Q: What does r2SCAN+rVV10 give for one H2O molecule on free-standing graphene with a divacancy whose 4 rim atoms are replaced by O (remark: r2SCAN+rVV10 missed its lab check on the few such cases measured)?
A: The energy relative to the free gas (at the transition state for passing through) is 4.07 eV, the adsorption energy (in its physisorption well, negative if bound) is -0.282 eV and the barrier to pass through the sheet from its physisorption well is 4.35 eV.

Q: What does HSE06-D3(BJ) on r2SCAN+rVV10 geometries give for one He atom on free-standing monolayer 1H-MoS2 with one Mo vacancy (remark: r2SCAN+rVV10 missed its lab check on the few such cases measured; partly strain, at r2SCAN+rVV10's lattice constant)?
A: The energy relative to the free gas (at the transition state for passing through) is 1.27 eV, the barrier to pass through the sheet from its physisorption well is 1.30 eV and the barrier from its well within the opening to the highest point of its way through is 0.67 eV.